MgZn2V2O8 (No. 12) was studied in HSE06 hybrid DFT, where its ΔHf equals -2.2 eV atom⁻¹. the Co6Al5Ge(010) surface (No. 65) (12.0-Å-thick slab) was studied in BEEF-vdW, where its net magnetic moment μ equals 0.0 μB per atom. Within GGA-PBEsol, Ca2MnO3 (P-3m1) is found to have a maximum atom-resolved spin moment of 4.424 μ_B. Within HSE06 hybrid DFT, a Ti-on-Rh substitution in Rb3RhF6 (No. 2) (sublattice concentration 1/4) is found to have a theoretical largest eigenvalue gap in the neighborhood of the Fermi level of 2.590 eV, a theoretical E_LUMO − E_HOMO of 2.590 eV, a total magnetization of the cell of 1 μ_B and a maximum atom-resolved spin moment of 0.754 μ_B. Fe12SiGe3 (Pm-3m) was studied in MS2 (remark: doubtful: the cells may be in different spin or electronic states, so their differences needn't come from the stated change), where its electronic DOS in a window of about ±0.4 eV centered on the Fermi energy equals 0.900 states/eV per atom, its spin polarization around the Fermi energy equals 2.60 % and its excess enthalpy over a mechanical mixture of Fm-3m Fe3Ge and Fm-3m Fe3Si equals 4.349 meV/atom. Within r2SCAN meta-GGA, a neutral As vacancy defect (site 2 of 5) in Ga6As5Sb (No. 156) (36-atom cell, chemical potentials of the pure elements) is found to have a formation energy E_f of 3.6 eV. A Mo-on-Ge substitution (site 1 of 3) in IrGe4 (No. 152) (sublattice concentration 1/24) was studied in GGA-PBEsol, where its substitution energy E_sub equals 1.1 eV. Cd8Zn2S2Te5Se3 (C2) was studied in PET-MAD-S 1.6 (machine-learned potential), where its ΔHf equals -0.7 eV atom⁻¹. Hf6MoAl (No. 139) was studied in r2SCAN meta-GGA, where its electronic DOS in a window of about ±0.2 eV centered on the Fermi energy equals 0.762 states/eV per atom. YCu3Ga2 (No. 65) was studied in BEEF-vdW, where its electronic DOS in a window of about ±0.4 eV centered on the Fermi energy equals 0.376 states/eV per atom. Within revM06, CsRb3Ca2H8 (Amm2) is found to have a theoretical Eg of 5.7 eV. ZnGaAsS (R3m) was studied in SG4, where its theoretical smallest direct gap equals 0.845 eV.